DFT results

Calculations on $\mathrm{In_{Ga}}$ in rhombohedral ordered Sc$_{0.4}$Ga$_{0.2}$Al$_{0.4}$N (space group R$\bar{3}$m) (1 of 4 replaced) with r2SCAN+D3(BJ) yield a ΔE$_{sub}$ of 1.4 eV.
Calculations on rhombohedral InBi$_2$Se$_4$ (space group R$\bar{3}$m) with v2-sregTM yield a D(E) averaged from about 0.2 eV below to about 0.2 eV above E$_F$ of 0.635 states/eV per atom.